Compound & Space group & Case & Functional & Result \\
\hline
Pt2Co3Re3 & P-6m2 & - & DFT-PBEsol & cell parameter a 5.383 Å; unit cell dimension c 4.180 Å; mass per unit volume 17.82 g/cm^3; mean distance to the closest neighbouring atom 2.577 Å; shortest bond length from Pt to its first coordination sphere 2.615 Å; distance from platinum to the furthest atom in its first coordination sphere 2.693 Å \\
Ti3SrBa2O9 & Pm & biaxial ε_∥ = -1.6%, (001) plane & DFT-PBE & cell parameter a 4.000 Å; cell length b 3.903 Å; unit cell dimension c 12.59 Å; mass per unit volume 5.491 g/cm^3; mean distance to the closest neighbouring atom 2.051 Å; shortest bond length from Sr to its first coordination sphere 2.642 Å \\